At the r²SCAN+rVV10 level, GaAl$_3$Te$_6$ (Pm) shows a crystal density of 4.60 g/cm3, an energy relative to competing phases of 36 meV per atom and an E$_{coh}$ of 3.38 eV/atom. According to DFT (r2SCAN), Cr$_2$Mn$_2$SiB$_4$(010) (Immm) has a work function φ of 4.80 eV. At the the study of a defect (r²SCAN+rVV10, against HSE06's band edges) level, $\mathrm{H_{i}}$ in CuHgBeAlTe$_4$ (I$\bar{4}$) shows an E$_f$(defect) at E$_F$ = (E$_V$ + E$_C$)/2 for the most favorable chemical potentials of 1.25 eV. At the DFT (r2SCAN) level, Mg$_{16}$Ti$_{15}$OsO$_{48}$ (R3) shows a crystal density of 4.20 g/cm3, an energy relative to competing phases of 32 meV per atom and an E$_{coh}$ of 6.15 eV/atom. At the hybrid DFT (HSE06) level, GdAg12Cd12Ga11Te36 (Cm) shows a theoretical bandgap of 0.86 eV. According to DFT (r2SCAN), NdBN$_3$H$_3$(10$\bar{1}$0) (P6$_3$/m) (remark: 4f levels left out) has an ionization energy of 4.39 eV. According to RPBE, NiZn$_2$(01$\bar{1}$1) (P$\bar{3}$m1) (remark: relaxed again to a volume 8% larger than its try's) has a RPBE-calculated oxygen adsorption energy ΔE_O* of 0.27 eV, an energy of adsorption of CO (GGA-RPBE) of -1.43 eV and an energy of adsorption of O minus that of CO using the Hammer–Hansen–Nørskov revised PBE (RPBE) functional of 1.70 eV. According to DFT (r2SCAN), RbCu$_2$Al$_3$O$_6$ (R$\bar{3}$m) has a net magnetization of 0.00 μ_B/atom.